formula	system	theory	remark	result
reaction dmap* → CH3N(CH3)CH2C(CH3)O* + H* on Al-terminated NiAl(100)	dmap: 1-dimethylamino-2-propoxide	r²SCAN+rVV10//rev-vdW-DF2	the same calculation in rev-vdW-DF2 missed its lab check; the barrier may be too low, as DFT didn't follow the whole path	activation barrier from the adsorbed reactant 1.00 eV
reaction Rh(acac)(cod)* → Rh(cyclo[CCH2CH2CHCHCH2CH2CH])(acac)* + H* on Rh(211) precovered with 7.3 CO per nm²	1.78 nm² cell, acac: acetylacetonate, cod: 1,5-cyclooctadiene	rev-vdW-DF2	this method missed its lab check on clean surfaces' barriers	activation barrier from the adsorbed reactant 0.79 eV; energy of the transition state relative to the gas-phase reactant -1.25 eV; energy of the transition state less that on the clean surface, both relative to the gas 2.00 eV
surface reaction CH3CH2CH3_ads → CH3CHCH3_ads + H_ads on Ti5Si3(0001), Si/Ti termination	-	r²SCAN+rVV10//rev-vdW-DF2	the same calculation in rev-vdW-DF2 missed its lab check; run without spin, with rev-vdW-DF2's change with spin added; the program warned about an electronic state	activation barrier from the adsorbed reactant 0.35 eV; energy of the transition state relative to the gas-phase reactant -0.20 eV
the reaction Ir(EtCp)(chd)* → Ir(chd)* + (EtCp)* on Ir(111) precovered with 5.6 CO per nm²	1.61 nm² cell, chd: 1,3-cyclohexadiene	RPBE//rev-vdW-DF2	DFT didn't follow the whole path; the saddle is mainly another motion than the bond's breaking; the reactant is unbound in this method, so this means little	activation barrier from the adsorbed reactant 1.94 eV
the reaction Al(CH3)2Cl2* → Al(CH3)Cl2* + CH3* on Al/Cu-terminated η2-CuAl(001) (axes b < c < a)	-	optB88-vdW//rev-vdW-DF2	the same calculation in rev-vdW-DF2 missed its lab check	activation barrier from the adsorbed reactant 0.46 eV
dissociation of adsorbed H2O into adsorbed OH and H on CH2CHCHCH2-precovered Mo(110) (1.8 CH2CHCHCH2 per nm²)	1.12 nm² cell	rev-vdW-DF2	this method missed its lab check on clean surfaces' barriers; the layer has a lower arrangement that the search missed	activation barrier from the adsorbed reactant 0.33 eV; reverse activation barrier from the separately adsorbed products 1.87 eV; energy of the transition state less that on the clean surface, both relative to the gas 0.04 eV
step Ru(CH3NC(CH3)NCH2)* → Ru* + CH3NC(CH3)NCH2* on the Al/Ru-terminated RuAl(110) surface	-	optB88-vdW//rev-vdW-DF2	the same calculation in rev-vdW-DF2 missed its lab check; the saddle has no imaginary mode on a rigid slab	activation barrier from the adsorbed reactant 0.75 eV
dissociation of adsorbed CH3CH2OH into adsorbed CH2CH2OH and H on C2H5-precovered Ru(0001) (4.9 C2H5 per nm²)	1.02 nm² cell	rev-vdW-DF2	this method missed its lab check on clean surfaces' barriers; the layer has a lower arrangement that the search missed; the search may have missed a lower arrangement of the layer	activation barrier from the adsorbed reactant 0.96 eV; reverse activation barrier from the separately adsorbed products 0.79 eV; energy of the transition state relative to the gas-phase reactant 0.34 eV; energy of the transition state less that on the clean surface, both relative to the gas 0.58 eV
decomposition of WBr5* to WBr4* + Br* over silicon-terminated tetragonal WSi2(112) with preadsorbed chlorine (6.4 atoms/nm²)	1.24 nm² cell	optB88-vdW//rev-vdW-DF2	the same calculation in rev-vdW-DF2 missed its lab check on clean surfaces' barriers; the surface itself rearranges; the layer rearranges into a higher form than its reference, and a lower one may exist; the layer has a lower arrangement that the search missed; may include a further rebuilding of the surface	activation barrier from the adsorbed reactant 0.16 eV
the reaction TaF5* → TaF4* + F* on Si-terminated TaSi2(10-12) precovered with 3.9 N(CH3)2 per nm²	1.53 nm² cell	r²SCAN+rVV10//rev-vdW-DF2	the same calculation in rev-vdW-DF2 missed its lab check on clean surfaces' barriers; the layer rearranges into a higher form than its reference, and a lower one may exist	activation barrier from the adsorbed reactant 0.74 eV; energy of the transition state relative to the gas-phase reactant 0.31 eV
dissociation of adsorbed CoH(PF3)4 into adsorbed CoH(PF3)3 and PF3 on Si-terminated CoSi2(111) with 8.1 preadsorbed H atoms per nm²	1.49 nm² cell	RPBE//rev-vdW-DF2	the layer has a lower arrangement that the search missed; only an estimate, as no saddle converged; the reactant is unbound in this method, so this means little	activation barrier from the adsorbed reactant 2.36 eV
reaction Al(N(CH3)2)(iPr-amd)* → Al(iPr-amd)* + N(CH3)2* on Al/Cu-terminated θ-CuAl2(101)	iPr-amd: N,N'-diisopropylacetamidinate	RPBE//rev-vdW-DF2	-	activation barrier from the adsorbed reactant 0.60 eV